Calculated properties

Crystal  Space group  Case  Functional  Remark  Energy of formation [eV]
HfSnPtSe6  Cm  neutral hydrogen interstitial defect, 27-site supercell, all Δμ = 0 relative to the elemental phases  HSE06+D3(BJ)  doubtful: it includes the strain energy of another functional's geometry  1.0
In3GaAl4N8  P-4  neutral N vacancy (next to 2 Al, 1 Ga and 1 In), 32-atom cell, from the pure elements  PBEsol  -  3.6
Li2SnGeS4  Cm  neutral sulfur vacancy defect (site 1 of 3), 32-site supercell, all Δμ = 0 relative to the elemental phases  PBEsol  -  1.7
Sr2PtZn3Ga4  P-4m2  neutral platinum on the zinc site (5-fold site), 30-site supercell, all Δμ = 0 relative to the elemental phases  r2SCAN  doubtful  -1.5
Ga2B4As3Sb3  P3m1  neutral As vacancy (next to 1 B), 36-atom cell, from the pure elements  r2SCAN  -  2.7
Cd5Hg2Se7  P1  neutral mercury vacancy defect (site 1 of 2), 28-site supercell, all Δμ = 0 relative to the elemental phases  AM05  doubtful: it includes the strain energy of another functional's geometry  2.5
rock salt ScN  -  neutral nitrogen vacancy defect, 32-atom supercell, Sc-rich conditions  PBEsol  -  -0.6
ZnIn2SnO6  R3  neutral interstitial tin, 40-site supercell, all Δμ = 0 relative to the elemental phases  PET-OMat-S (machine-learned potential)  -  5.2